Task: estimate the r²SCAN+rVV10 result for tetragonal Ag$_{4}$MnTe$_{4}$ (silver manganese telluride) in I$\bar{4}$2m.
Answer: NN Ag–Te separation 2.72 Å and NN Mn–Te separation 2.77 Å

Task: estimate the DFT-r2SCAN result for Ni12Sn3Si in P4/mmm.
Answer: Ni–Ni nearest-neighbor distance 2.42 Å, NN Ni–Si separation 2.42 Å and NN Ni–Sn separation 2.58 Å

Q: What does DFT-r2SCAN give for LiEu2Fe2N3 in C2/c?
A: The NN Fe–N separation is 1.86 Å, the NN Li–N separation is 2.01 Å and the NN Eu–N separation is 2.46 Å.

Task: estimate the DFT-r2SCAN result for tetragonal Ba$_{2}$RhO$_{4}$ (barium rhodium oxide) in I4$_{1}$/acd.
Answer: NN Rh–O separation 2.00 Å and NN Ba–O separation 2.70 Å

Q: What does r²SCAN+rVV10 give for rhombohedral Cs$_{3}$AgS$_{2}$ (cesium silver sulfide) in R$\bar{3}$c?
A: The NN Ag–S separation is 2.34 Å and the NN Cs–S separation is 3.50 Å.

Task: estimate the DFT-r2SCAN result for cubic Rh$_{7}$Te (rhodium telluride) in Fm$\bar{3}$m.
Answer: Rh–Rh nearest-neighbor distance 2.73 Å and NN Rh–Te separation 2.73 Å

Task: estimate the DFT-r2SCAN result for Am5CmN6 in C2/m.
Answer: NN Am–N separation 2.48 Å and nearest-neighbour distance d(Cm–N) 2.52 Å

Task: estimate the DFT-r2SCAN result for tetragonal Hf-Nb-Au compound Hf$_{2}$NbAu in P4/mmm.
Answer: NN Hf–Nb separation 2.92 Å and NN Hf–Au separation 2.96 Å

Q: What does DFT-r2SCAN give for K2IrCl4F2 in I4/mmm?
A: The NN Ir–F separation is 1.93 Å, the NN Ir–Cl separation is 2.33 Å and the NN K–Cl separation is 3.30 Å.

Task: estimate the r²SCAN+rVV10 result for tetragonal Ba$_{4}$ZrAs$_{4}$ (barium zirconium arsenide) in P4$_{2}$/nmc.
Answer: NN Zr–As separation 2.60 Å and NN Ba–As separation 3.31 Å

Task: estimate the DFT-r2SCAN result for CeEuPt2Ge4 in Amm2.
Answer: NN Pt–Ge separation 2.45 Å, NN Ce–Ge separation 3.26 Å and NN Eu–Ge separation 3.29 Å

Task: estimate the r²SCAN+rVV10 result for BaSnTe2 in P21/c.
Answer: NN Sn–Te separation 2.89 Å and NN Ba–Te separation 3.43 Å

Q: What does DFT-r2SCAN give for monoclinic Co-Ni-Rh compound CoNi$_{6}$Rh$_{2}$ in C2/m?
A: The NN Co–Ni separation is 2.44 Å, the Ni–Ni nearest-neighbor distance is 2.44 Å and the NN Ni–Rh separation is 2.52 Å.

Q: What does DFT-r2SCAN give for cubic Ti-Ni compound Ti$_{2}$Ni in Fd$\bar{3}$m?
A: The NN Ti–Ni separation is 2.49 Å.

Q: What does DFT-r2SCAN give for hexagonal SmAuGe (samarium gold germanide) in P6$_{3}$mc?
A: The NN Au–Ge separation is 2.60 Å and the NN Sm–Ge separation is 3.05 Å.

Task: estimate the r²SCAN+U result for cubic Na$_{6}$NiCl$_{8}$ (sodium nickel chloride) in Fm$\bar{3}$m.
Answer: NN Ni–Cl separation 2.46 Å and NN Na–Cl separation 2.78 Å

Q: What does DFT-r2SCAN give for orthorhombic ErAcO$_{3}$ (erbium actinium oxide) in Pnma?
A: The NN Er–O separation is 2.23 Å and the NN Ac–O separation is 2.48 Å.

Task: estimate the DFT-r2SCAN result for rhombohedral Pb$_{4}$Ti$_{3}$TeO$_{13}$ in R3m.
Answer: NN Te–O separation 1.92 Å, NN Ti–O separation 1.93 Å and NN Pb–O separation 2.28 Å

Task: estimate the DFT-r2SCAN result for TmCuSb2 in P4/nmm.
Answer: NN Cu–Sb separation 2.65 Å, Sb–Sb nearest-neighbor distance 2.99 Å and NN Tm–Sb separation 3.12 Å

Q: What does DFT-r2SCAN give for monoclinic Cu$_{2}$InSi (copper indium silicide) in P2$_{1}$/m?
A: The NN Cu–Si separation is 2.40 Å and the NN Cu–In separation is 2.73 Å.

Task: estimate the DFT-r2SCAN result for Sr6ZnOs2O12 in C2/m.
Answer: NN Os–O separation 1.90 Å, NN Zn–O separation 2.06 Å and NN Sr–O separation 2.38 Å

Q: What does DFT-r2SCAN give for high-temperature cubic potassium perchlorate?
A: The NN Cl–O separation is 1.45 Å and the NN K–O separation is 3.13 Å.

Task: estimate the DFT-r2SCAN result for tetragonal Ca-Mg-Sn compound Ca$_{2}$MgSn$_{8}$ in P4/mmm.
Answer: NN Mg–Sn separation 3.06 Å, NN Ca–Sn separation 3.27 Å and Sn–Sn nearest-neighbor distance 3.27 Å

Task: estimate the DFT-r2SCAN result for Sr2Pd4CuSn3 in P-4m2.
Answer: NN Pd–Cu separation 2.64 Å, NN Pd–Sn separation 2.64 Å and NN Sr–Pd separation 3.46 Å

Q: What does DFT-r2SCAN give for Gd2Au5Al10Si2 in I4/mmm?
A: The NN Au–Si separation is 2.40 Å, the NN Au–Al separation is 2.56 Å and the NN Gd–Si separation is 3.18 Å.

Task: estimate the DFT-r2SCAN result for Tl4Ra3O9 in R32.
Answer: NN Tl–O separation 2.22 Å and NN Ra–O separation 2.77 Å

Task: estimate the DFT-r2SCAN result for orthorhombic SrAuScSe$_{3}$ (strontium gold scandium selenide) in Cmcm.
Answer: NN Au–Se separation 2.53 Å, NN Sc–Se separation 2.78 Å and NN Sr–Se separation 3.10 Å

Task: estimate the r²SCAN+rVV10 result for rhombohedral K$_{3}$Ce$_{3}$PuS$_{8}$ (potassium cerium plutonium sulfide) in R$\bar{3}$m.
Answer: NN Pu–S separation 2.77 Å, NN Ce–S separation 2.83 Å and NN K–S separation 3.20 Å

Q: What does DFT-r2SCAN give for Ba2IrAu in P21/m?
A: The Ir–Ir nearest-neighbor distance is 2.44 Å, the Au–Au nearest-neighbor distance is 2.93 Å and the NN Ba–Ir separation is 3.10 Å.

Task: estimate the DFT-r2SCAN result for tetragonal La-Pt-In compound La$_{5}$Pt$_{2}$In in I4/mcm.
Answer: NN La–Pt separation 3.06 Å and NN La–In separation 3.49 Å

Q: What does DFT-r2SCAN give for orthorhombic Mn-Rh-Ir-Pt compound MnRhIrPt in Pmmm?
A: The NN Mn–Ir separation is 2.71 Å and the NN Rh–Pt separation is 2.71 Å.

Task: estimate the DFT-r2SCAN result for tetragonal Co$_{2}$NiSi (cobalt nickel silicide) in P4/mmm.
Answer: Co–Co nearest-neighbor distance 2.42 Å and NN Ni–Si separation 2.42 Å